Calculated properties

- Zn at the Σ5 (210)[001] symmetric tilt grain boundary in bcc Mo, substituting for Mo 2.4 Å from the boundary plane, one solute atom per 0.89 nm²: DFT (r2SCAN) (remark: this method missed its lab check) segregation energy relative to a substitutional site in bulk Mo (negative = favorable segregation) -0.40 eV